Simulation summary

With PBEsol, we obtain for a neutral Mo-site vacancy (site 3 of 3) in W2Mo3AlN6 (space group P3m1) (48-site supercell, all Δμ = 0 relative to the elemental phases) a defect formation energy of 2.53 eV. Calculations on the (100) surface of LaPdNiSb2 (space group P4/nmm) (4.6 Å film) with HSE06 yield a calculated band gap of 0.00 eV. With rev-vdW-DF2, we obtain for Rh-site Ir (11-fold site) in TiRh5As (space group P4/mmm) (on 1 of 20 sublattice sites) a density of states within about 0.4 eV of the Fermi level of 0.812 states/eV per atom. With r2SCAN+rVV10, we obtain for BaMg2AuSi (space group Fmm2) a density of states within about 0.4 eV of the Fermi level of 0.399 states/eV per atom.